Simulation summary

With GGA-PBEsol, we obtain for ordered CdSn₀.₇₅Ge₀.₂₅As₂ (space group I4̄m2) an E_mix (ref. CdGeAs₂ and CdSnAs₂, both P4̄m2) of 4.331 meV per atom.